Computed values

At the DFT-r2SCAN level, HfZr3Cu4 [P4mm] shows an average volume per atom of 17.1 Å³/atom. At the DFT-r2SCAN level, cubic Co2 Fe1 Ti1 (110) [Fm$\bar{3}$m] shows a surface energy per unit area of 2.48 J/m^2. At the DFT-r2SCAN level, Li5Pd4Pt [P4/m] shows a density of 8.47 g/cm3, a decomposition energy ΔE$_d$ (compound minus competing phases) of 45 meV/atom, a crystal binding energy relative to isolated atoms of 3.41 eV per atom and a DOS at the Fermi level of 0.38 per eV per atom. At the Boltzmann equation in PET-MAD, on a structure that the potential relaxed and DFT didn't level, orthorhombic Br4 Cl6 Cs4 Mg3 [Cmce] (temperature: 300) shows a mean phonon thermal conductivity κ$_{ph}$ at room temperature from the Peierls-Boltzmann equation with a learned interatomic potential of 0.34 W m⁻¹ K⁻¹, a maximum directional lattice thermal conductivity κ$_{lat}$ at room temperature (BTE with MLIP force constants) of 0.41 W m⁻¹ K⁻¹, a κ$_L$ along the lowest-κ direction at room temperature (MLIP, BTE) of 0.26 W m⁻¹ K⁻¹, a highest-to-lowest directional ratio of lattice thermal conductivity κ$_l$ at room temperature obtained by solving the BTE with a machine learning potential (MLP) of 1.54, a direction-averaged LTC in the isotopically pure limit at room temperature (MLP-based phonon BTE) of 0.35 W m⁻¹ K⁻¹ and a mean relative phonon linewidth at room temperature (BTE, machine-learning potential) of 6.94 %. According to r2SCANh, orthorhombic In4 S3 [Cmc2$_1$] has an average volume per atom of 26.2 Å³/atom. According to DFT-r2SCAN, orthorhombic C3 Ca1 Ga1 [Pmmm] has a calculated E$_{gap}$ of 0.00 eV. According to r2SCAN+rVV10, tetragonal Al2 Mg1 Se4 [I$\bar{4}$] has a formation energy from the elements of -1.15 eV per atom. At the DFT-r2SCAN level, monoclinic Ge4 Nd4 Pb1 Sn1 Zn12 [Pm] (remark: 4f moments left out) shows a total magnetic moment per atom of 0.00 μ_B/atom. According to DFT-r2SCAN, HfTiN2 [R-3m] has an elastic shear modulus of 178 GPa and a tensile modulus of 439 GPa. At the DFT-PBEsol level, orthorhombic dititanium nitride [Pbcn] shows an elastic shear modulus of 110 GPa and a tensile modulus of 281 GPa. According to DFT-r2SCAN, Ca4MgRu [F-43m] has a total magnetic moment per atom of 0.00 μ_B/atom. According to strained cells' levels (r2SCAN, without spin-orbit coupling), α-Zn3P2 [P42/nmc] (temperature: 900, bands: hse06, carriers: holes, doping: 19) has a hole deformation potential of 2.5 eV.